When rhombohedral Au3InSn3 (space group R-3) is calculated with DFT (r2SCAN), the main component V_zz of the EFG tensor at In is 3.45 ×10²¹ V/m², the asymmetry parameter η of the In EFG tensor is 0.00, the magnitude of the In quadrupole coupling constant is 64.4 MHz, the highest-frequency In NQR line is 10.7 MHz, the main component V_zz of the EFG tensor at Sn is 11.8 ×10²¹ V/m² and the asymmetry parameter η of the Sn EFG tensor is 0.55.
When BaMoRuP2 (space group I-4m2) is calculated with DFT (r2SCAN), the main component V_zz of the EFG tensor at P is 2.65 ×10²¹ V/m² and the asymmetry parameter η of the P EFG tensor is 0.70.
We ran DFT (r2SCAN) on orthorhombic Ba8RhPdPt2 (space group Cmmm) and found that its main component V_zz of the EFG tensor at Rh is -1.70 ×10²¹ V/m², its asymmetry parameter η of the Rh EFG tensor is 0.64, its main component V_zz of the EFG tensor at Pd is -3.38 ×10²¹ V/m², its asymmetry parameter η of the Pd EFG tensor is 0.77, its magnitude of the Pd quadrupole coupling constant is 53.9 MHz and its highest-frequency Pd NQR line is 14.8 MHz.
We ran DFT (r2SCAN) on orthorhombic LiIr5Be6 (space group Immm) and found that its main component V_zz of the EFG tensor at Li is -0.06 ×10²¹ V/m², its asymmetry parameter η of the Li EFG tensor is 0.85, its magnitude of the Li quadrupole coupling constant is 0.061 MHz and its highest-frequency Li NQR line is 0.034 MHz.
We ran DFT (r2SCAN) on rhombohedral YHfPd2 (space group R-3m) and found that its main component V_zz of the EFG tensor at Pd is 0.46 ×10²¹ V/m², its asymmetry parameter η of the Pd EFG tensor is 0.00, its magnitude of the Pd quadrupole coupling constant is 7.32 MHz and its highest-frequency Pd NQR line is 2.20 MHz.
When tetragonal Nb5Ga2Al (space group I4/mcm) is calculated with DFT (r2SCAN), the main component V_zz of the EFG tensor at Ga is -4.93 ×10²¹ V/m², the asymmetry parameter η of the Ga EFG tensor is 0.40, the magnitude of the Ga quadrupole coupling constant is 20.4 MHz, the highest-frequency Ga NQR line is 10.5 MHz, the main component V_zz of the EFG tensor at Al is 0.27 ×10²¹ V/m² and the asymmetry parameter η of the Al EFG tensor is 0.00.
When rhombohedral Ba2SrUO6 (space group R-3) is calculated with DFT (r2SCAN), the main component V_zz of the EFG tensor at Ba is 10.1 ×10²¹ V/m², the asymmetry parameter η of the Ba EFG tensor is 0.00, the magnitude of the Ba quadrupole coupling constant is 57.7 MHz, the highest-frequency Ba NQR line is 28.9 MHz, the main component V_zz of the EFG tensor at Sr is 4.31 ×10²¹ V/m² and the asymmetry parameter η of the Sr EFG tensor is 0.00.
We ran DFT (r2SCAN) on BaTaO2N (space group P4/mmm) and found that its main component V_zz of the EFG tensor at N is -2.68 ×10²¹ V/m², its asymmetry parameter η of the N EFG tensor is 0.00, its magnitude of the N quadrupole coupling constant is 1.33 MHz and its highest-frequency N NQR line is 0.995 MHz.
We ran r²SCAN+U on SrCaNiF6 (space group P-31c) and found that its main component V_zz of the EFG tensor at F is 5.41 ×10²¹ V/m² and its asymmetry parameter η of the F EFG tensor is 0.43.
We ran r²SCAN+rVV10 on orthorhombic ZrSeCl (space group Pmmn) and found that its main component V_zz of the EFG tensor at Cl is -9.44 ×10²¹ V/m², its asymmetry parameter η of the Cl EFG tensor is 0.03, its magnitude of the Cl quadrupole coupling constant is 18.6 MHz and its highest-frequency Cl NQR line is 9.33 MHz.
When tetragonal Sr2Pd3ZnGa4 (space group P-4m2) is calculated with DFT (r2SCAN), the main component V_zz of the EFG tensor at Sr is 2.21 ×10²¹ V/m², the asymmetry parameter η of the Sr EFG tensor is 0.13, the magnitude of the Sr quadrupole coupling constant is 16.3 MHz, the highest-frequency Sr NQR line is 2.71 MHz, the main component V_zz of the EFG tensor at Zn is 0.93 ×10²¹ V/m² and the asymmetry parameter η of the Zn EFG tensor is 0.00.
When hexagonal ZrS2 (space group P6_3mc) is calculated with r²SCAN+rVV10, the main component V_zz of the EFG tensor at Zr is -0.46 ×10²¹ V/m², the asymmetry parameter η of the Zr EFG tensor is 0.00, the magnitude of the Zr quadrupole coupling constant is 1.94 MHz and the highest-frequency Zr NQR line is 0.583 MHz.